Calculated properties

| formula | symmetry | case | theory | remark | result |
|---|---|---|---|---|---|
| (11$\bar{2}$0)-oriented rhombohedral FeCo$_{4}$Ni$_{3}$ surface | No. 160 | 6.1 Å thick layer | PBEsol | - | mean nearest-neighbour distance 2.358 angstrom; z$_{max}$ − z$_{min}$ of the slab's atomic positions 4.945 angstrom; minimum nearest-neighbour distance 2.310 angstrom |
| La2Ni2GeSi | P-6m2 | (11-20) surface, 4.1 Å film | BEEF-vdW | doubtful: it includes the strain energy of another functional's geometry | surface energy per unit area 1.27 J m⁻² |
| monoclinic La$_{2}$GeI$_{2}$ | No. 12 | - | rev-vdW-DF2 | - | calculated bandgap energy 0.34 eV |
| monoclinic CuAuO$_{2}$ | No. 11 | - | r2SCAN+D3(BJ) | - | calculated bandgap energy 0.00 eV |
| tetragonal HfMnAu$_{4}$ | No. 123 | - | PBEsol | - | elastic constant C$_{13}$ 130.7 GPa; elastic constant C$_{33}$ 257.2 GPa; elastic constant C$_{44}$ 61.02 GPa; largest single-site spin moment (m$_{max}$) 3.983 μ_B; Poisson's ratio from the Hill-averaged bulk and shear moduli 0.368 |
| (100)-oriented tetragonal MoPt$_{3}$ surface | No. 139 | 3.9 Å thick layer | HSE06 | - | electronic DOS in a window of about ±0.2 eV centered on the Fermi energy 0.469 states/eV per atom |
| rhombohedral CoPt$_{3}$ | No. 166 | - | PBEsol | - | cell parameter a 2.717 angstrom; lattice parameter c 26.50 angstrom; volumetric mass density 18.95 g/cm3; mean nearest-neighbour distance 2.616 angstrom; minimum nearest-neighbour distance 2.583 angstrom |
| hexagonal Ti$_{2}$MoC$_{2}$Si | No. 187 | P$_{C}$ (next to 3 Mo and 3 Ti), 1/16 substitution | PBEsol | - | electronic DOS in a window of about ±0.4 eV centered on the Fermi energy 0.398 states/eV per atom |
| orthorhombic Cu$_{3}$SbS$_{4}$ | No. 31 | In$_{Sb}$, 1/4 substitution | PBEsol | - | electronic DOS in a window of about ±0.4 eV centered on the Fermi energy 0.383 states/eV per atom |
| Rb2AgBiCl6 | I4/m | (100) surface, 3.7 Å film | r2SCAN | - | surface energy per unit area 0.28 J m⁻² |
| orthorhombic In$_{4}$AlGaP$_{2}$Bi$_{4}$ | No. 21 | - | SevenNet-l3i5 (machine-learned potential) | - | mean atomic volume 33.3 Å3/atom |
| Y4Lu4C3N | C2/m | - | BEEF-vdW | doubtful: it includes the strain energy of another functional's geometry | ΔE$_{mix}$ vs. R$\bar{3}$m Y$_{8}$C$_{3}$N and R$\bar{3}$m Lu$_{8}$C$_{3}$N -0.723 meV per atom |